Simulation summary

optB88-vdW gives Ga2SeS (P3m1) (under biaxial strain of -1.5% in the (0001) plane) a hole mass (harmonic mean over directions) of 0.320 m_e.

PBE+D3(BJ) gives Cs2Ge2Br3I3 (Cm) a hole mass (harmonic mean over directions) of 0.058 m_e.

PBE predicts that m-HfO2 (under biaxial strain of -1% in the (010) plane) (remark: doubtful) has a hole mass (harmonic mean over directions) of 3.036 m_e.

PBEsol predicts that Cu2InGaO4 (C2/m) (-2% [001] uniaxial strain) (remark: doubtful) has a hole mass (harmonic mean over directions) of 1.969 m_e.

GLLB-SC predicts that KCdCO3F (P-6m2) (remark: doubtful) has a hole mass (harmonic mean over directions) of 5.322 m_e.

r2SCAN predicts that NaHSeO4 (P2_1/c) (remark: doubtful) has a hole mass (harmonic mean over directions) of 6.478 m_e.

PW91 gives ZnTlScO4 (R3m) a hole mass (harmonic mean over directions) of 1.446 m_e.

rev-vdW-DF2 gives Na3HF2 (C2/m) (-1.6% [100] uniaxial strain) (remark: doubtful) a hole mass (harmonic mean over directions) of 2.957 m_e.

revTPSS gives defect chalcopyrite CdGa2Se4 (I-4) (-1.5% biaxial strain in (001), no Poisson relaxation) a hole mass (harmonic mean over directions) of 0.306 m_e.

PBE gives Mg2PBr (P-6m2) (+3% shear strain between [1-100] and [11-20]) (remark: doubtful) a hole mass (harmonic mean over directions) of 0.716 m_e.

r2SCAN gives SrBaZr2O6 (Amm2) (remark: doubtful) a hole mass (harmonic mean over directions) of 1.303 m_e.

r2SCAN gives Ba3HfTi2O9 (Pmm2) (-0.8% uniaxial strain along [010]) (remark: doubtful) a hole mass (harmonic mean over directions) of 1.308 m_e.

r2SCAN+D4 gives CuGaSiO4 (Cc) (under biaxial strain of -1% in the (001) plane) (remark: doubtful) a hole mass (harmonic mean over directions) of 7.892 m_e.

PBE gives AgInW2O8 (I-4) (remark: doubtful) a hole mass (harmonic mean over directions) of 9.335 m_e.

PBE gives WMo3Se4Te4 (Pm) a hole mass (harmonic mean over directions) of 1.343 m_e.

PBE predicts that tetragonal BaTiO3 (P4mm) (remark: doubtful) has a hole mass (harmonic mean over directions) of 1.277 m_e.

LAK gives In4GaP5 (Imm2) (-1.2% uniaxial strain along [001]) a hole mass (harmonic mean over directions) of 0.251 m_e.

r2SCAN+rVV10 gives h-BN (P6_3/mmc) (at a pressure of 1.5 GPa) (remark: doubtful) a hole mass (harmonic mean over directions) of 0.952 m_e.

r2SCAN gives ScPb2TaO6 (Pmm2) (uniaxially strained by -3% along [100], zero transverse strain) a hole mass (harmonic mean over directions) of 0.513 m_e, an energy relative to the unstrained cell of 12.83 meV/atom and a uniaxial stress, positive in tension of -9.745 GPa.

PBE predicts that GaAlN2 (R3m) (+2% biaxial strain in the (0001) plane) has a hole mass (harmonic mean over directions) of 0.459 m_e, an energy relative to the unstrained cell of 11.69 meV/atom and a mean in-plane stress, positive in tension of 8.226 GPa.

PBEsol gives YScIn2N4 (Imma) (ordered, space group Imma, 62% unlike pairs) (remark: doubtful: the gap is so narrow that the bands may be inverted) a hole mass (harmonic mean over directions) of 0.586 m_e.

PBE predicts that CsSnClI2 (Pmmm) (-1.5% [010] uniaxial strain) has a hole mass (harmonic mean over directions) of 0.369 m_e.

PBE predicts that SnGeSi2O8 (Cmmm) (under biaxial strain of -1.6% in the (001) plane) has a hole mass (harmonic mean over directions) of 1.348 m_e, an energy relative to the unstrained cell of 6.458 meV/atom and a mean in-plane stress, positive in tension of -6.717 GPa.

rev-vdW-DF2 gives PbSnBr2I2 (Pm) (under biaxial strain of +2.4% in the (001) plane) (remark: doubtful) a hole mass (harmonic mean over directions) of 2.167 m_e.